Sr4Sn2SbP3 in Cm by DFT (LDA) (remark: doubtful: it includes the strain energy of another functional's geometry) → energy relative to the composition-weighted average of Sr2SnSb2 and Sr2SnP2 in their Cmc21 forms 12.29 meV atom⁻¹